Formula; System; Theory; Remark; Result
bond scission of adsorbed CHCHCHCH that gives CHCHCHC* and H* on molybdenum (110); -; optB88-vdW//rev-vdW-DF2; not checked against measurements; ΔE of reaction with adsorbates at infinite separation -0.37 eV
bare Ru(0001); "reaction [C5H7O2]* + Ru(chd)(CO)3 → [C5H7O2]Ru(chd)(CO)2* + CO (Ru(chd)(CO)3 = tricarbonyl(1,3-cyclohexadiene)ruthenium) at a full inhibitor layer of acetylacetone (enol) (bound by Hacac → C5H7O2* + ½ H2; 2.5 per nm²), 1.57 nm² cell"; r2SCAN+rVV10; not checked against measurements; "reaction energy with the products still adsorbed, referenced to the separated reactants 0.60 eV; reaction energy including product desorption, relative to the separated reactants 0.82 eV"
amorphous HfO2 surface with an OH density of 6.7 nm⁻²; "reaction nPrCOOH → C4H7O2* + H* (by O-H scission; nPrCOOH = butanoic acid), 1.19 nm² cell"; r2SCAN+rVV10; "not checked against measurements; one patch of a glass that a learned potential made; other bonds change too"; reaction energy with the products still adsorbed, referenced to the separated reactants -1.73 eV
amorphous SiO2 with 4.1 OH per nm², carrying the product of O-H* + Ru(EtCp)(dmpd) → O-Ru(EtCp)* + Hdmpd; reaction Ru(EtCp)* + H2 → RuH* + EtCpH, 1.45 nm² cell; optB88-vdW//r2SCAN+rVV10; "not checked against measurements; a structure isn't fully relaxed; one patch of a glass that a learned potential made; the precursor's own reaction is doubtful; the reference surface isn't in its lowest form; the reference surface relaxed to a lower form; the slab has a lower form"; "reaction energy including product desorption, relative to the separated reactants 3.93 eV; energy required to desorb the gaseous product 3.94 eV"
the reaction CH3C(CH)NH2* → CH3C(C)NH2* + H* on Rh(111); -; RPBE//rev-vdW-DF2; not checked against measurements; ΔE of reaction with adsorbates at infinite separation -0.14 eV
clean W(110); reaction ethanedithiol → C2H5S2* + H* (ethanedithiol = 1,2-ethanedithiol), 1.13 nm² cell; r2SCAN+rVV10; not checked against measurements; reaction energy with the products still adsorbed, referenced to the separated reactants -4.94 eV
bond scission of adsorbed CH2CNCH that gives CHCNCH* and H* on iridium (111); -; optB88-vdW//rev-vdW-DF2; not checked against measurements; ΔE of reaction with adsorbates at infinite separation -0.17 eV
2×1 reconstruction of the clean Si(001) surface; "reaction Si4H10(g) → Si2H5* + Si2H5* (dissociative adsorption; the two halves go to facing atoms of two dimer rows) at whichever two nearby dimer atoms give the lowest path (bare Si and bare Si), 2.36 nm² cell"; rev-vdW-DF2//r2SCAN+rVV10; "not checked against measurements; a state with two lone dangling bonds may have a lower, spin-polarized form"; energy of reaction, from isolated reactants to product -2.14 eV